DFT results

According to r2SCAN, a neutral hafnium vacancy in HfMoNiTi (No. 99) (32-atom cell, from the pure elements) has a formation energy of 3.69 eV.